{"compound": "intermetallic TaV4W5", "space_group": "P4/mmm", "method": "PBEsol", "c33 [GPa]": 400.4, "c44 [GPa]": 56.84, "Voigt-Reuss-Hill Poisson ratio ν_VRH": 0.375, "longitudinal wave speed cL in a polycrystal [km s⁻¹]": 4.922, "vt (polycrystal) [km s⁻¹]": 2.199, "ΘD (elastic) [K]": 301.8}
{"compound": "calcium aluminum selenide Ca2Al2Se5", "space_group": "P-3m1", "method": "r²SCAN+D3(BJ)", "computed bandgap [eV]": 1.37}
{"compound": "Os2Rh5Cu", "space_group": "I4/mmm", "method": "PET-OMat-S (machine-learned potential)", "atomic volume [A^3/atom]": 13.9}
{"compound": "LaPtGe2Si", "space_group": "I4mm", "method": "rev-vdW-DF2", "formation enthalpy [eV per atom]": -0.73}
{"compound": "intermetallic Zr10CrW", "space_group": "P-1", "system": "(001) biaxial strain, ε = -0.8%", "method": "PBEsol+DMFT", "largest paramagnetic-state d-shell local moment at long times [μ_B]": 0.800, "largest equal-time local magnetic moment of any d shell [μ_B]": 2.131, "quasiparticle mass enhancement 1/Z": 1.098}
{"compound": "ordered Mo0.75W0.25Te2", "space_group": "Imm2", "system": "(010) biaxial strain, ε = +0.75%", "method": "MS2", "remark": "doubtful", "average electron effective mass [mₑ]": 0.78}
{"compound": "Mg2YSbO6", "space_group": "R3", "system": "+3.6% shear strain between [0001] and [1-100]", "method": "HSE06", "average electron effective mass [mₑ]": 0.43}
{"compound": "strontium palladium sulfide SrPdS", "space_group": "I41md", "method": "r2SCAN", "computed bandgap [eV]": 0.37}
{"compound": "Nb3Cu", "space_group": "P4/nmm", "method": "r2SCAN", "lattice parameter a [Å]": 3.284, "lattice parameter c [Å]": 12.28, "crystallographic density Dx [g/cm3]": 8.581, "average nearest-neighbor distance [Å]": 2.735}
{"compound": "Cd2As3I", "space_group": "C2/c", "system": "(010) biaxial strain, ε = -1%", "method": "PBEsol", "computed minimum direct band gap [eV]": 1.053}
{"compound": "AuSbTe2", "space_group": "Amm2", "method": "RPA@r²SCAN", "formation enthalpy [eV per atom]": -0.01}
{"compound": "intermetallic Pd9InPb2", "space_group": "P-3m1", "method": "r2SCAN", "computed bandgap [eV]": 0.00}
{"compound": "indium aluminum gallium selenide In2AlGa3Se6", "space_group": "P-1", "system": "P-1 ordering, 20% unlike pairs", "method": "MACE-MPA-0 (machine-learned potential)", "remark": "doubtful: it includes the strain energy of another functional's geometry", "formation enthalpy [eV per atom]": -0.53}
{"compound": "barium niobium molybdenum oxide Ba2NbMoO6", "space_group": "Fm-3m", "system": "under an applied pressure of 20 GPa", "method": "MACE-MPA-0 (machine-learned potential)", "remark": "not the ground state", "atomic volume [A^3/atom]": 13.0}
{"compound": "intermetallic RuGa2", "space_group": "P4/mmm", "method": "SCAN", "average DOS within approximately ±0.2 eV of the Fermi level [states/eV per atom]": 0.456, "mean magnitude of the group velocity on the Fermi surface [10⁵ m/s]": 4.780}
{"compound": "MoV3S4Se4", "space_group": "P3m1", "method": "rev-vdW-DF2", "formation enthalpy [eV per atom]": -0.80}